[HISS] ordered ScOCl0.5Br0.5 (space group Pmm2, no. 25): calculated VBM–CBM gap = 5.57 eV
[rev-vdW-DF2] HfTi2Se, (110)-cut slab, ca. 10 Å thick, in the ordered crystal's own setting, outermost Ti sites occupied by Mo: calculated VBM–CBM gap = 0.00 eV
[r2SCAN+SOC] Ti2AgAl3 (space group Cmmm), (010) surface, 18.6 Å film: density of states within about 0.2 eV of the Fermi energy = 0.586 states/eV per atom
[r2SCAN] Ti2InN (space group R3m), (11-20) surface, 6.1 Å film: E_surf = 1.85 J/m2
[r2SCAN] Sc2ZnAl3 (space group P63/mmc), Cu substituting for Zn, 1 in 6: density of states within about 0.4 eV of the Fermi energy = 0.653 states/eV per atom
[r2SCAN+D3(BJ)] K2Mg2Si2O7 (space group P-31m, no. 162), neutral silicon vacancy, supercell size: 39 atoms: calculated largest energy gap near the Fermi level = 3.671 eV, calculated energy of the lowest unoccupied state relative to the highest occupied state = 0.000 eV
[OFR2] Cs2HfCl4Br2 (space group C2/m, no. 12) (remark: doubtful): effective mass of electrons = 2.26 m_e
[r2SCAN] CuPS (space group Pnma, no. 62), substitutional selenium impurity at the phosphorus site, on 1 of 8 sublattice sites: lattice parameter along the a axis = 11.07 angstrom, b lattice parameter = 3.735 angstrom, c-axis lattice parameter = 5.135 angstrom, average distance from the dopant site to its 4 nearest neighbors = 2.416 angstrom, volume change per atom = 2.315 %
[r2SCAN] SrAgCuGe2 (space group I-4m2, no. 119), neutral silver self-interstitial, supercell size: 25 atoms: max. displacement of host atoms = 2.994 angstrom
[r2SCAN] In2Au2Sn (space group P-3m1, no. 164): lattice parameter along the a axis = 4.577 angstrom, c-axis lattice parameter = 6.559 angstrom
[HSE03] Ni3Sn (space group P6_3/mmc, no. 194), (10-10) surface, 9.1 Å thick film: vacuum work function = 4.42 eV
[r2SCAN+rVV10] Ag2In3Bi (space group Fmm2, no. 42), neutral bismuth antisite on the indium site (next to 4 Ag, 3 Bi and 8 In), supercell size: 36 atoms: density of states within about 0.4 eV of the Fermi energy = 0.389 states/eV per atom
[TM] HfZr2NbN4 (space group R-3m, no. 166), (11-20) surface, 6.4 Å thick film (remark: doubtful: it includes the strain energy of another functional's geometry): E_surf = 2.95 J/m2
[r2SCAN+D3(BJ)] VPt3S2Se6, substitutional phosphorus impurity at the sulfur site (next to 3 Pt) in a sheet, on 1 of 6 sublattice sites (remark: doubtful: it includes the strain energy of another functional's geometry): substitution energy E_sub = 1.11 eV
[PBEsol] LiCa2NTe (space group P4/mmm, no. 123), neutral lithium vacancy, 30-atom supercell, elemental reference states: defect formation energy = 2.17 eV
[r2SCAN+SOC] ordered Cd0.5Zn0.5O (space group Cmc2_1, no. 36), (010) surface, 6.3 Å thick film: EA = 4.84 eV